Computed values

Crystal & Symmetry & Case & Theory & Remark & Result \\
\hline
Fe7InN2 & Fm-3m & -0.75% biaxial strain in the (001) plane & DFT-PBEsol & - & spin polarisation in the vicinity of the Fermi level -20.55 %; largest local magnetic moment (spin contribution) 3.012 μB \\
KReF$_{6}$ & Fm$\bar{3}$m, #225 & - & DFT (LDA) & - & spin polarisation in the vicinity of the Fermi level 100 %; largest local magnetic moment (spin contribution) 1.480 μB \\
Mn2Co5Si & Pbam & - & vdW-DF2 & doubtful: the result may owe much to the strain of another method's geometry & spin polarisation in the vicinity of the Fermi level 2.11 %; largest local magnetic moment (spin contribution) 2.668 μB \\
CeBiTe & P4/nmm & -1.5% biaxial strain in the (100) plane & DFT-PBEsol & - & spin polarisation in the vicinity of the Fermi level 88.00 %; largest local magnetic moment (spin contribution) 0.704 μB; E$_{strain}$ 3.405 meV per atom; mean in-plane stress σ$_{∥}$ (positive = tensile) -1.330 GPa \\
Cr$_{2}$Ga$_{2}$Se$_{5}$ & P$\bar{3}$m1, #164 & - & BEEF-vdW & doubtful & spin polarisation in the vicinity of the Fermi level 78.64 % \\
Co$_{3}$PO$_{7}$ & R3m, #160 & - & optB88-vdW & not the ground state & spin polarisation in the vicinity of the Fermi level -2.23 %; largest local magnetic moment (spin contribution) 0.478 μB \\
BaAg$_{2}$IrF$_{8}$ & P2/m, #10 & - & DFT (LDA) & doubtful: the smearing may have much effect on the result & spin polarisation in the vicinity of the Fermi level -5.81 %; largest local magnetic moment (spin contribution) 0.147 μB \\
FeV$_{2}$TeS$_{5}$ & Cm, #8 & - & rVV10 & doubtful & spin polarisation in the vicinity of the Fermi level -49.27 % \\